Calculated properties

In6 S7 (space group P2₁/m) was studied in r²SCAN, where its modulus of elasticity in shear equals 22.3 GPa, its elastic modulus equals 57.2 GPa, its ν equals 0.29, its crystallographic density D_x equals 4.98 g/cm^3, its bulk modulus of elasticity equals 43.6 GPa and its universal anisotropy equals 0.56.